Simulation summary

| Compound | Case | Functional | Remark | Result |
|---|---|---|---|---|
| layered hexagonal Al0.83Sc0.17N doped with 4.17 cat% In, held flat | relaxed lattice parameters and positions (zero stress), one Al38Sc8In2N48 SQS, no configurational averaging | LDA | not checked against measurements | a-axis lattice constant 3.359 Å; c-axis lattice constant 4.214 Å |
| isolated Cu adatom on Ta(110) with 25% Ga in the top layer | - | transition-state theory on r2SCAN+rVV10 | not checked against measurements; a lower route may have been missed; the added element's arrangement is assumed | per-path rate constant for hopping in the lowest-barrier direction at 25 °C 1300 s⁻¹; per-path rate constant for hopping in the lowest-barrier direction at 100 °C 100000 s⁻¹; per-path rate constant for hopping in the lowest-barrier direction at 250 °C 1.5e+07 s⁻¹; per-path rate constant for hopping in the lowest-barrier direction at 400 °C 2.3e+08 s⁻¹ |